Relaxed structures from a DFT study of the reaction O-H* + Zr(NEtMe)4 → O-Zr(NEtMe)3* + HNEtMe (first ligand exchange) on hydroxylated hexagonal La2O3(0001), with 10.0 OH per nm²

They can include metastable forms and reference structures, such as a clean host or a free molecule. Learned potentials proposed many of the starting structures, and made any amorphous part.

A slab (C9H35La36N3O60Zr), relaxed in r2SCAN+rVV10 with the first 45 atoms held:
144
Lattice="11.7859 0 0 -5.893 10.2069 0 0 0 32.5" pbc="T T F"
O 1.963 1.134 6
O 5.891 1.134 6
O 9.82 1.134 6
O -0.001 4.536 6
O 3.927 4.536 6
O 7.856 4.536 6
O -1.966 7.938 6
O 1.963 7.938 6
O 5.891 7.938 6
La -0.001 2.267 6.603
La 3.928 2.267 6.603
La 7.856 2.267 6.603
La -1.965 5.67 6.603
La 1.963 5.67 6.603
La 5.892 5.67 6.603
La -3.93 9.072 6.603
La -0.001 9.072 6.603
La 3.928 9.072 6.603
O 3.926 0 8.106
O 7.855 0 8.106
O 11.784 0 8.106
O 1.962 3.402 8.106
O 5.891 3.402 8.106
O 9.82 3.402 8.106
O -0.002 6.805 8.106
O 3.926 6.805 8.106
O 7.855 6.805 8.106
La 1.96 1.131 9.585
La 5.888 1.131 9.585
La 9.817 1.131 9.585
La -0.005 4.533 9.585
La 3.924 4.533 9.585
La 7.853 4.533 9.585
La -1.969 7.936 9.585
La 1.96 7.936 9.585
La 5.888 7.936 9.585
O -0.004 2.265 10.241
O 3.924 2.265 10.241
O 7.853 2.265 10.241
O -1.968 5.668 10.241
O 1.96 5.668 10.241
O 5.889 5.668 10.241
O -3.933 9.07 10.241
O -0.004 9.07 10.241
O 3.924 9.07 10.241
O 5.903 1.046 12.022
O 1.885 1.18 12.046
O 9.888 1.159 12.044
O 5.891 7.929 11.969
O 3.997 4.583 12.073
O 7.812 4.579 12.102
O -1.955 7.9 12.124
O 1.907 7.879 12.125
O -0.015 4.561 12.257
La -0.016 9.063 12.648
La 3.924 2.228 12.675
La 7.878 2.223 12.674
La 2.049 5.625 12.747
La 5.894 5.774 12.734
La 3.956 9.078 12.75
La -0.006 2.249 12.807
La -2.052 5.647 12.779
La -3.995 9.113 12.752
O 5.924 2.825 14.166
O 5.752 9.855 14.24
O 9.268 3.182 14.345
O 2.609 3.269 14.335
O 4.018 7.148 14.323
O -4.04 7.324 14.348
O 8.13 0.149 14.425
O 3.662 0.28 14.388
H 5.908 3.681 14.666
O -0.054 8.661 14.983
O 1.644 5.841 15.113
O 5.948 5.213 15.247
O -1.763 5.8 15.176
O 0.099 2.36 15.333
La 5.905 0.796 15.657
La 9.85 1.313 15.733
La 5.888 7.835 15.736
La 3.723 4.743 15.811
La 2.171 1.444 15.857
La 8.091 4.559 15.922
La 1.984 7.982 15.892
La -2.092 8.004 15.955
La -0.011 4.634 16.21
O 7.613 2.232 16.74
O 4.406 2.513 16.67
O -4.291 9.436 16.763
O 4.051 9.426 16.938
O 7.906 6.614 17.282
O 3.843 6.691 17.319
O -0.026 6.902 17.251
O -1.801 3.5 17.387
O 1.948 3.648 17.376
O -1.451 9.94 17.408
H 4.354 2.383 17.623
O 1.251 9.678 17.627
H 7.314 2.088 17.663
H 4.07 8.832 17.697
H -4.063 9.294 17.688
H 2.115 10.074 17.788
H -0.006 7.279 18.149
H 9.616 3.231 18.233
H 7.899 6.634 18.243
H 2.121 3.541 18.316
H 3.74 6.537 18.263
H 2.505 0.927 18.655
Zr -0.429 9.989 19.054
H 6.332 3.698 19.243
H 8.556 0.885 19.352
N 6.582 1.6 19.493
H 4.86 2.794 19.662
H 2.06 8.259 19.729
H 0.373 0.399 19.761
C 2.494 0.886 19.751
H 8.421 2.584 19.787
C 5.938 2.852 19.84
H 1.46 6.596 19.837
H -4.445 9.196 19.861
C 7.961 1.59 19.952
H -0.935 6.219 19.964
N -0.016 8.114 19.96
H 2.313 1.922 20.105
H -2.023 7.603 20.078
C 1.307 0.024 20.189
N 3.786 0.419 20.181
C 1.32 7.622 20.226
C -1.058 7.215 20.43
H 6.063 3.129 20.898
H 1.2 0.012 21.275
H 1.576 7.6 21.295
C 8.133 1.219 21.426
H 7.783 0.199 21.602
C 3.999 0.626 21.6
H 9.182 1.278 21.73
H 5.024 0.356 21.875
H 3.85 1.68 21.889
C -1.126 7.045 21.946
H 7.557 1.887 22.069
H 3.333 0.02 22.233
H -1.961 6.396 22.222
H -0.215 6.592 22.34
H -1.266 8.012 22.432

A slab (C9H35La36N3O60Zr), relaxed in r2SCAN+rVV10 with the first 45 atoms held:
144
Lattice="11.7859 0 0 -5.893 10.2069 0 0 0 32.5" pbc="T T F"
O 1.963 1.134 6
O 5.892 1.134 6
O 9.82 1.134 6
O -0.001 4.536 6
O 3.927 4.536 6
O 7.856 4.536 6
O -1.966 7.938 6
O 1.963 7.938 6
O 5.892 7.938 6
La -0.001 2.267 6.603
La 3.928 2.267 6.603
La 7.856 2.267 6.603
La -1.965 5.67 6.603
La 1.963 5.67 6.603
La 5.892 5.67 6.603
La -3.93 9.072 6.603
La -0.001 9.072 6.603
La 3.928 9.072 6.603
O 3.926 0 8.106
O 7.855 0 8.106
O 11.784 0 8.106
O 1.962 3.402 8.106
O 5.891 3.402 8.106
O 9.82 3.402 8.106
O -0.002 6.805 8.106
O 3.926 6.805 8.106
O 7.855 6.805 8.106
La 1.96 1.131 9.585
La 5.888 1.131 9.585
La 9.817 1.131 9.585
La -0.005 4.533 9.585
La 3.924 4.533 9.585
La 7.853 4.533 9.585
La -1.969 7.936 9.585
La 1.96 7.936 9.585
La 5.888 7.936 9.585
O -0.004 2.265 10.241
O 3.924 2.265 10.241
O 7.853 2.265 10.241
O -1.968 5.668 10.241
O 1.96 5.668 10.241
O 5.889 5.668 10.241
O -3.933 9.07 10.241
O -0.004 9.07 10.241
O 3.924 9.07 10.241
O 5.903 1.045 12.025
O 1.885 1.177 12.042
O 9.889 1.162 12.047
O 5.89 7.927 11.97
O 3.996 4.583 12.075
O 7.81 4.58 12.099
O -1.953 7.895 12.118
O 1.912 7.882 12.13
O -0.021 4.563 12.252
La -0.018 9.06 12.645
La 3.921 2.228 12.67
La 7.876 2.226 12.672
La 2.043 5.621 12.742
La 5.894 5.773 12.735
La 0 2.252 12.803
La -2.056 5.65 12.785
La -3.989 9.108 12.755
La 3.964 9.082 12.751
O 5.918 2.835 14.158
O 5.792 9.864 14.24
O 2.571 3.267 14.304
O 4.019 7.163 14.328
O -4.045 7.305 14.347
O 8.139 0.151 14.422
O 3.654 0.261 14.38
O 9.242 3.192 14.357
H 5.902 3.686 14.667
O -0.051 8.656 14.98
O 1.64 5.836 15.111
O -1.764 5.81 15.184
O 0.064 2.374 15.332
O 5.929 5.211 15.263
La 5.902 0.793 15.642
La 9.826 1.328 15.744
La 5.897 7.831 15.74
La 2.129 1.426 15.815
La 3.704 4.726 15.805
La 8.08 4.572 15.928
La 2 7.981 15.868
La -2.072 8.01 15.988
La -0.02 4.643 16.221
O 4.342 2.468 16.603
O 7.586 2.244 16.754
O -4.262 9.429 16.781
O 4.081 9.423 16.928
O 7.901 6.616 17.296
O 3.828 6.683 17.309
O -0.045 6.904 17.261
O -1.824 3.52 17.403
O 1.935 3.636 17.37
O -1.378 9.963 17.439
H 4.264 2.302 17.548
O 1.296 9.683 17.579
H 7.396 2.061 17.7
H 4.081 8.833 17.69
H -4.067 9.296 17.715
H 2.171 10.051 17.752
H 3.727 6.506 18.25
H -0.024 7.287 18.159
H 9.623 3.304 18.276
H 2.131 3.52 18.303
H 7.888 6.632 18.257
H 5.569 3.7 18.446
H 2.586 0.965 18.678
Zr -0.319 10.034 19.069
H 9.012 1.542 19.502
C 5.461 3.559 19.525
H 2.027 7.974 19.5
N 6.87 1.504 19.6
H 4.558 2.97 19.712
H 0.504 0.329 19.825
C 2.596 0.922 19.774
H 7.574 3.466 19.848
H 1.265 6.448 19.919
H -4.243 9.18 19.887
H 2.415 10.17 19.863
C 8.176 1.038 20.031
H 5.335 4.541 19.988
N 0.006 8.134 19.959
H 2.367 1.945 20.136
C 6.68 2.855 20.093
H -1.126 6.345 20.102
N 3.918 0.521 20.18
C 1.303 7.52 20.19
C -4.428 10.204 20.229
H -2.036 7.854 20.334
C -1.081 7.36 20.534
H 8.345 1.209 21.106
H 6.627 2.865 21.197
H -4.512 10.176 21.316
C 4.157 0.73 21.594
H -1.003 7.246 21.625
C 1.824 7.652 21.62
H 2.806 7.182 21.722
H 5.199 0.494 21.842
H 3.981 1.777 21.894
H 1.916 8.705 21.897
H 3.53 0.096 22.238
H 1.153 7.174 22.334

A slab (C9H35La36N3O60Zr), relaxed in r2SCAN+rVV10 with the first 45 atoms held:
144
Lattice="11.7859 0 0 -5.893 10.2069 0 0 0 32.5" pbc="T T F"
O 1.963 1.134 6
O 5.892 1.134 6
O 9.82 1.134 6
O -0.001 4.536 6
O 3.927 4.536 6
O 7.856 4.536 6
O -1.966 7.938 6
O 1.963 7.938 6
O 5.892 7.938 6
La -0.001 2.267 6.603
La 3.928 2.267 6.603
La 7.856 2.267 6.603
La -1.965 5.67 6.603
La 1.963 5.67 6.603
La 5.892 5.67 6.603
La -3.93 9.072 6.603
La -0.001 9.072 6.603
La 3.928 9.072 6.603
O 3.926 0 8.106
O 7.855 0 8.106
O 11.784 0 8.106
O 1.962 3.402 8.106
O 5.891 3.402 8.106
O 9.82 3.402 8.106
O -0.002 6.805 8.106
O 3.926 6.805 8.106
O 7.855 6.805 8.106
La 1.96 1.131 9.585
La 5.888 1.131 9.585
La 9.817 1.131 9.585
La -0.005 4.533 9.585
La 3.924 4.533 9.585
La 7.853 4.533 9.585
La -1.969 7.936 9.585
La 1.96 7.936 9.585
La 5.888 7.936 9.585
O -0.004 2.265 10.241
O 3.924 2.265 10.241
O 7.853 2.265 10.241
O -1.968 5.668 10.241
O 1.96 5.668 10.241
O 5.889 5.668 10.241
O -3.933 9.07 10.241
O -0.004 9.07 10.241
O 3.924 9.07 10.241
O 5.9 1.046 12.022
O 1.887 1.177 12.042
O 9.889 1.16 12.05
O 5.89 7.927 11.968
O 3.997 4.581 12.077
O 7.81 4.577 12.098
O -1.952 7.899 12.124
O 1.91 7.884 12.125
O -0.018 4.562 12.259
La -0.015 9.063 12.648
La 3.92 2.228 12.675
La 7.875 2.224 12.675
La 2.046 5.627 12.741
La 5.895 5.773 12.734
La 0.001 2.249 12.806
La -2.056 5.648 12.779
La -3.994 9.11 12.754
La 3.961 9.079 12.751
O 5.919 2.824 14.16
O 5.776 9.852 14.238
O 2.575 3.268 14.316
O 4.022 7.152 14.323
O -4.04 7.313 14.346
O 8.129 0.158 14.431
O 3.652 0.268 14.395
O 9.25 3.19 14.358
H 5.906 3.675 14.667
O -0.052 8.671 14.986
O 1.643 5.852 15.106
O -1.764 5.806 15.174
O 0.08 2.359 15.329
O 5.941 5.212 15.251
La 5.898 0.796 15.664
La 9.832 1.327 15.74
La 5.89 7.834 15.737
La 2.149 1.434 15.846
La 3.713 4.743 15.793
La 8.085 4.572 15.928
La 1.987 7.99 15.896
La -2.087 8.01 15.956
La -0.011 4.636 16.192
O 4.368 2.497 16.613
O 7.59 2.247 16.757
O -4.291 9.433 16.785
O 4.062 9.418 16.917
O -0.027 6.91 17.228
O 7.914 6.617 17.291
O 3.84 6.676 17.308
O -1.8 3.502 17.384
O 1.94 3.644 17.375
O -1.446 9.938 17.444
H 4.337 2.399 17.569
O 1.245 9.699 17.627
H 7.304 2.099 17.681
H 4.084 8.865 17.705
H -4.033 9.288 17.701
H 2.094 10.109 17.822
H -0.032 7.243 18.145
H 9.654 3.298 18.262
H 2.114 3.557 18.316
H 3.724 6.537 18.253
H 7.878 6.667 18.25
H 2.443 0.819 18.804
H 5.847 3.653 19.002
H 9.142 0.751 19.066
Zr -0.416 9.959 19.086
H -1.628 5.952 19.219
N 6.441 1.672 19.535
H 4.522 2.55 19.455
H 2.133 8.151 19.461
H 8.125 2.943 19.642
C 5.561 2.817 19.672
H 1.528 6.509 19.655
C 2.517 0.784 19.895
N 0.094 8.067 19.949
C 1.442 7.536 20.045
C 8.776 0.94 20.079
C 7.718 2.028 20.125
H -0.27 5.272 20.114
C -1.165 5.892 20.208
H 1.645 0.217 20.259
N 3.785 0.22 20.27
H 2.389 1.817 20.274
H 8.392 0 20.486
H 9.641 1.231 20.678
H 5.566 3.224 20.697
C -0.846 7.288 20.75
H -1.778 7.854 20.815
H -1.853 5.375 20.882
H 1.802 7.517 21.087
H 7.569 2.324 21.18
C 4.07 0.395 21.685
H -0.464 7.187 21.782
H 4.114 1.471 21.936
H -0.818 10.202 21.888
H -2.897 8.864 22.431
H 2.086 0.167 22.553
C -2.813 9.932 22.639
H -2.485 10.055 23.673
